- MoTaCr₂C₄ in No. 25, Pmm2 order with 22% unlike pairs: TM (remark: doubtful: it includes the strain energy of another functional's geometry) energy relative to the Pmm2 order with 44% unlike pairs -8.784 meV/atom